Formula	Space group	System	Method	Remark	E$_{vac}$ − E$_{VBM}$ [eV]
ZnSnO$_{3}$	R3m, no. 160	nanosheet, 1-layer-thick film	HSE06+D3(BJ)	doubtful	6.20
(110) CaSiN$_{2}$ surface	I$\bar{4}$2d, no. 122	5.5-Å-thick slab	hybrid DFT (HSE06)	-	4.84
(110) Pb$_{3}$SnSe$_{4}$ surface	P4/mmm, no. 123	12.1-Å-thick slab	DFT (LDA)	-	4.51
(010) Sc$_{2}$BiSbO$_{8}$ surface	Cmmm, no. 65	6.9-Å-thick slab	r2SCAN+D3(BJ)-ATM	-	7.78